{"formula": "alpha-magnesium pyrovanadate", "case": "holes in the valence band", "xc": "HSE06 + spin-orbit coupling", "remark": "The holes are so heavy that they may hop rather than move in bands, which the calculation assumes", "absolute Seebeck coefficient S(T = 900 K) at doping level N = 1e+18 cm⁻³ [μV K⁻¹]": 811, "absolute Seebeck coefficient S(T = 900 K) at doping level N = 1e+19 cm⁻³ [μV K⁻¹]": 612, "absolute Seebeck coefficient S(T = 900 K) at doping level N = 1e+20 cm⁻³ [μV K⁻¹]": 414, "absolute Seebeck coefficient S(T = 900 K) at doping level N = 1e+21 cm⁻³ [μV K⁻¹]": 218}
{"formula": "SnNb3S6", "sg": "P6322", "case": "holes", "xc": "HSE06 + spin-orbit coupling", "absolute Seebeck coefficient S(T = 900 K) at doping level N = 1e+18 cm⁻³ [μV K⁻¹]": 33, "absolute Seebeck coefficient S(T = 900 K) at doping level N = 1e+19 cm⁻³ [μV K⁻¹]": 33, "absolute Seebeck coefficient S(T = 900 K) at doping level N = 1e+20 cm⁻³ [μV K⁻¹]": 33, "absolute Seebeck coefficient S(T = 900 K) at doping level N = 1e+21 cm⁻³ [μV K⁻¹]": 26}
{"formula": "α-potassium yttrium double tungstate", "case": "holes in the valence band", "xc": "HSE06 + spin-orbit coupling", "remark": "The holes are so heavy that they may hop rather than move in bands, which the calculation assumes", "absolute Seebeck coefficient S(T = 900 K) at doping level N = 1e+18 cm⁻³ [μV K⁻¹]": 839, "absolute Seebeck coefficient S(T = 900 K) at doping level N = 1e+19 cm⁻³ [μV K⁻¹]": 641, "absolute Seebeck coefficient S(T = 900 K) at doping level N = 1e+20 cm⁻³ [μV K⁻¹]": 443, "absolute Seebeck coefficient S(T = 900 K) at doping level N = 1e+21 cm⁻³ [μV K⁻¹]": 246}
{"formula": "Zn3TeSe2", "sg": "Cc", "case": "holes", "xc": "HSE06 + spin-orbit coupling", "absolute Seebeck coefficient S(T = 900 K) at doping level N = 1e+18 cm⁻³ [μV K⁻¹]": 644, "absolute Seebeck coefficient S(T = 900 K) at doping level N = 1e+19 cm⁻³ [μV K⁻¹]": 447, "absolute Seebeck coefficient S(T = 900 K) at doping level N = 1e+20 cm⁻³ [μV K⁻¹]": 258, "absolute Seebeck coefficient S(T = 900 K) at doping level N = 1e+21 cm⁻³ [μV K⁻¹]": 104}
{"formula": "Cu1 La2 S4", "sg": "P2_1/c", "case": "holes in the valence band", "xc": "r2SCAN + spin-orbit coupling", "absolute Seebeck coefficient S(T = 900 K) at doping level N = 1e+18 cm⁻³ [μV K⁻¹]": 706, "absolute Seebeck coefficient S(T = 900 K) at doping level N = 1e+19 cm⁻³ [μV K⁻¹]": 508, "absolute Seebeck coefficient S(T = 900 K) at doping level N = 1e+20 cm⁻³ [μV K⁻¹]": 311, "absolute Seebeck coefficient S(T = 900 K) at doping level N = 1e+21 cm⁻³ [μV K⁻¹]": 123}
{"formula": "BaAl4O7", "sg": "C2/c", "case": "electrons", "xc": "HSE06 + spin-orbit coupling", "absolute Seebeck coefficient S(T = 900 K) at doping level N = 1e+18 cm⁻³ [μV K⁻¹]": -528, "absolute Seebeck coefficient S(T = 900 K) at doping level N = 1e+19 cm⁻³ [μV K⁻¹]": -331, "absolute Seebeck coefficient S(T = 900 K) at doping level N = 1e+20 cm⁻³ [μV K⁻¹]": -150}
{"formula": "Ba3 In2 O5 Se1", "sg": "P4/mmm", "case": "holes in the valence band", "xc": "HSE06 + spin-orbit coupling", "absolute Seebeck coefficient S(T = 900 K) at doping level N = 1e+18 cm⁻³ [μV K⁻¹]": 688, "absolute Seebeck coefficient S(T = 900 K) at doping level N = 1e+19 cm⁻³ [μV K⁻¹]": 492, "absolute Seebeck coefficient S(T = 900 K) at doping level N = 1e+20 cm⁻³ [μV K⁻¹]": 299, "absolute Seebeck coefficient S(T = 900 K) at doping level N = 1e+21 cm⁻³ [μV K⁻¹]": 141}
{"formula": "NaTi2(PO4)3 (NTP)", "sg": "R-3c", "case": "electron carriers", "xc": "HSE06 + spin-orbit coupling", "remark": "The electrons are so heavy that they may hop rather than move in bands, which the calculation assumes", "absolute Seebeck coefficient S(T = 900 K) at doping level N = 1e+18 cm⁻³ [μV K⁻¹]": -869, "absolute Seebeck coefficient S(T = 900 K) at doping level N = 1e+19 cm⁻³ [μV K⁻¹]": -671, "absolute Seebeck coefficient S(T = 900 K) at doping level N = 1e+20 cm⁻³ [μV K⁻¹]": -473, "absolute Seebeck coefficient S(T = 900 K) at doping level N = 1e+21 cm⁻³ [μV K⁻¹]": -277}
{"formula": "Ag3 Cu1 In4 Te8", "sg": "P-4", "case": "holes in the valence band", "xc": "HSE06 + spin-orbit coupling", "absolute Seebeck coefficient S(T = 900 K) at doping level N = 1e+18 cm⁻³ [μV K⁻¹]": 504, "absolute Seebeck coefficient S(T = 900 K) at doping level N = 1e+19 cm⁻³ [μV K⁻¹]": 400, "absolute Seebeck coefficient S(T = 900 K) at doping level N = 1e+20 cm⁻³ [μV K⁻¹]": 212, "absolute Seebeck coefficient S(T = 900 K) at doping level N = 1e+21 cm⁻³ [μV K⁻¹]": 83}
{"formula": "Al2CS", "sg": "P-4m2", "case": "holes", "xc": "r2SCAN + spin-orbit coupling", "remark": "The undoped crystal's own electrons and holes change the coefficient by 10 μV/K or more up to 10¹⁸ per cm³ at 900 K, and the second set's often at heavier doping and lower temperature too. Those values hang on the gap, and on giving electrons and holes the same relaxation time. r2SCAN usually makes a gap too narrow. HSE06 gives these bands a gap of 1.18 eV", "absolute Seebeck coefficient S(T = 900 K) at doping level N = 1e+18 cm⁻³ [μV K⁻¹]": 379, "absolute Seebeck coefficient S(T = 900 K) at doping level N = 1e+19 cm⁻³ [μV K⁻¹]": 574, "absolute Seebeck coefficient S(T = 900 K) at doping level N = 1e+20 cm⁻³ [μV K⁻¹]": 391, "absolute Seebeck coefficient S(T = 900 K) at doping level N = 1e+21 cm⁻³ [μV K⁻¹]": 234}
{"formula": "tetragonal dibarium magnesium disilicate", "case": "holes in the valence band", "xc": "r2SCAN + spin-orbit coupling", "remark": "The holes are so heavy that they may hop rather than move in bands, which the calculation assumes", "absolute Seebeck coefficient S(T = 900 K) at doping level N = 1e+18 cm⁻³ [μV K⁻¹]": 866, "absolute Seebeck coefficient S(T = 900 K) at doping level N = 1e+19 cm⁻³ [μV K⁻¹]": 668, "absolute Seebeck coefficient S(T = 900 K) at doping level N = 1e+20 cm⁻³ [μV K⁻¹]": 469, "absolute Seebeck coefficient S(T = 900 K) at doping level N = 1e+21 cm⁻³ [μV K⁻¹]": 271}
{"formula": "ErCuPb", "sg": "P63mc", "case": "electrons", "xc": "r2SCAN + spin-orbit coupling", "remark": "The undoped crystal's own electrons and holes change the coefficient by 10 μV/K or more up to 10²¹ per cm³ at 300 K, up to 10²¹ at 600 K and up to 10²¹ at 900 K, and the second set's often at heavier doping and lower temperature too. Those values hang on the overlap, and on giving electrons and holes the same relaxation time. r2SCAN can close a real gap. In the DFT code and without spin-orbit coupling, HSE06 gives these bands no gap", "absolute Seebeck coefficient S(T = 900 K) at doping level N = 1e+18 cm⁻³ [μV K⁻¹]": -34, "absolute Seebeck coefficient S(T = 900 K) at doping level N = 1e+19 cm⁻³ [μV K⁻¹]": -34, "absolute Seebeck coefficient S(T = 900 K) at doping level N = 1e+20 cm⁻³ [μV K⁻¹]": -35, "absolute Seebeck coefficient S(T = 900 K) at doping level N = 1e+21 cm⁻³ [μV K⁻¹]": -39}
{"formula": "SrB12H12 (strontium closo-dodecaborate)", "sg": "P31c", "case": "holes in the valence band", "xc": "r2SCAN + spin-orbit coupling", "remark": "The holes are so heavy that they may hop rather than move in bands, which the calculation assumes", "absolute Seebeck coefficient S(T = 900 K) at doping level N = 1e+18 cm⁻³ [μV K⁻¹]": 867, "absolute Seebeck coefficient S(T = 900 K) at doping level N = 1e+19 cm⁻³ [μV K⁻¹]": 668, "absolute Seebeck coefficient S(T = 900 K) at doping level N = 1e+20 cm⁻³ [μV K⁻¹]": 470, "absolute Seebeck coefficient S(T = 900 K) at doping level N = 1e+21 cm⁻³ [μV K⁻¹]": 270}
{"formula": "RbBrF6 (rubidium hexafluoridobromate(V))", "sg": "R-3m", "case": "electron carriers", "xc": "r2SCAN + spin-orbit coupling", "remark": "The electrons are so heavy that they may hop rather than move in bands, which the calculation assumes", "absolute Seebeck coefficient S(T = 900 K) at doping level N = 1e+18 cm⁻³ [μV K⁻¹]": -831, "absolute Seebeck coefficient S(T = 900 K) at doping level N = 1e+19 cm⁻³ [μV K⁻¹]": -633, "absolute Seebeck coefficient S(T = 900 K) at doping level N = 1e+20 cm⁻³ [μV K⁻¹]": -434, "absolute Seebeck coefficient S(T = 900 K) at doping level N = 1e+21 cm⁻³ [μV K⁻¹]": -232}
{"formula": "B1 Ba1 F2 Ga1 O3", "sg": "P6_3/m", "case": "electron carriers", "xc": "HSE06 + spin-orbit coupling", "absolute Seebeck coefficient S(T = 900 K) at doping level N = 1e+18 cm⁻³ [μV K⁻¹]": -543, "absolute Seebeck coefficient S(T = 900 K) at doping level N = 1e+19 cm⁻³ [μV K⁻¹]": -347, "absolute Seebeck coefficient S(T = 900 K) at doping level N = 1e+20 cm⁻³ [μV K⁻¹]": -165}
{"formula": "As1 P1 Ru1", "sg": "Pmn2_1", "case": "holes in the valence band", "xc": "r2SCAN + spin-orbit coupling", "remark": "The undoped crystal's own electrons and holes change the coefficient by 10 μV/K or more up to 10¹⁹ per cm³ at 600 K and up to 10²⁰ at 900 K, and the second set's often at heavier doping and lower temperature too. Those values hang on the gap, and on giving electrons and holes the same relaxation time. r2SCAN usually makes a gap too narrow. HSE06 gives these bands a gap of 0.95 eV", "absolute Seebeck coefficient S(T = 900 K) at doping level N = 1e+18 cm⁻³ [μV K⁻¹]": 6, "absolute Seebeck coefficient S(T = 900 K) at doping level N = 1e+19 cm⁻³ [μV K⁻¹]": 153, "absolute Seebeck coefficient S(T = 900 K) at doping level N = 1e+20 cm⁻³ [μV K⁻¹]": 342, "absolute Seebeck coefficient S(T = 900 K) at doping level N = 1e+21 cm⁻³ [μV K⁻¹]": 183}